DFT results

r²SCAN with independent particles and HSE06's gap, at 589 nm predicts that SnGeO4 (I41md) has a Δn at 589 nm (for hν < direct Eg) of 0.072 and a refractive index at 589 nm (for photon energies below the direct gap) of 1.98.
Boltzmann equation in r²SCAN predicts that monoclinic ordered BeSiAs₁.₅P₀.₅ (C2, monoclinic) has a coherence fraction κC/(κP + κC) at 300 K from r2SCAN BTE calculations of 0.05 %, a max-to-min anisotropy ratio of the phonon thermal conductivity at 300 K from r²SCAN BTE calculations of 1.07, a 300 K lattice thermal conductivity (LTC) in the lowest-κ direction from r2SCAN Boltzmann transport calculations of 87.12 W/(m K), a mean relative phonon linewidth at 300 K (r2SCAN) of 0.3 % and a κl,avg (300 K, phonon BTE, r2SCAN) of 90.82 W/(m K).
DD-r²SCANH with spin-orbit coupling predicts that triclinic SrAs₂S₄ (P1, triclinic) has a theoretical band gap of 2.46 eV.
r²SCAN+rVV10 gives BaZnAsH (P4/nmm) a bulk modulus of 48 GPa.
r²SCAN gives the tetragonal Ti₅VFe₄ (110) surface (P4/mmm, tetragonal) an E_vac − EF of 4.49 eV.
r²SCAN+D4, harmonic predicts that orthorhombic silicon monotelluride (Cmc2₁, orthorhombic) has a r2SCAN frequency of the lowest optical mode at Γ (negative values denote imaginary frequencies) of 56 cm-1, a largest vibrational wavenumber at the Brillouin-zone centre (r2SCAN, LO shift omitted) of 506 cm-1, a softest cell-doubling zone-boundary phonon in r2SCAN (imaginary frequencies given as negative) of 22 cm-1, a r2SCAN imaginary soft-mode frequency (most negative value, 0 if none) of 0 cm-1, a highest frequency in the r²SCAN phonon dispersion of 508 cm-1 and an average phonon frequency ⟨ω⟩ calculated with r2SCAN of 209 cm-1.
r²SCAN+rVV10 predicts that cubic Co₂ZnSn (Fm3̄m, cubic) has a formation energy per atom of 0.06 eV/atom.
r²SCAN predicts that orthorhombic Sc₄ON₃ (Cmmm, orthorhombic) has a spin polarization of the current (negative for minority spin) of 0.00 %, an ωp,min over all directions of 4.76 eV, a plasma frequency maximized over polarization directions of 4.89 eV, a resistivity × mean free path (ρλ) of 16.5 10⁻¹⁶ Ω m², a best-axis resistivity scaling figure of merit ρ0 × λ of 16.1 10⁻¹⁶ Ω m² and a resistivity scaling figure of merit ρ0 × λ (worst axis) of 17.2 10⁻¹⁶ Ω m².
r²SCAN, for the best-conducting or the mean polarisation gives tetragonal La₄Cu₅Sb₈ (P4mm, tetragonal) (remark: above a zero of ε1 at 1.35 eV that is too damped to count) an Epl of the lowest plasmon mode (best-conducting or average polarization) of 14.21 eV.
r²SCAN predicts that La3Pd4Zn7 (Immm) has an average volume per atom of 19.1 Å3/atom.
r²SCAN+rVV10 gives tetragonal ordered Hg₀.₅Zn₀.₅Se (P4̄m2, tetragonal) a bulk modulus of 60 GPa.
r²SCAN predicts that tetragonal ZnBeTe₂ (I4̄2d, tetragonal) has a theoretical density of 5.37 g cm⁻³, an E_compound − E_competing phases of 7 meV atom⁻¹ and a cohesive energy (E_coh) of 2.96 eV/atom.